Simulation summary

r2SCAN+D3(BJ) run on AgNCO (Cmcm, #63), +1.6% equibiaxial strain in (010) finished: lowest optical phonon at the zone centre (negative if imaginary) = 24.29 cm⁻¹
vdW-DF-cx run on NbNi2 (Immm, #71) (remark: doubtful: the differences between the cells may be largely numerical noise or rounding) finished: lowest optical phonon at the zone centre (negative if imaginary) = 174.7 cm⁻¹